{"compound": "Bi2Si3O9", "space_group": "P63/m", "system": "at 6 GPa", "method": "r2SCAN", "a-axis length [angstrom]": 6.698, "lattice constant c [angstrom]": 9.192, "ρ [g cm⁻³]": 6.008, "avg. NN distance r_NN [angstrom]": 1.683, "minimum first-shell distance around O [angstrom]": 1.600, "longest O–X distance (X = first-shell neighbor) [angstrom]": 1.646}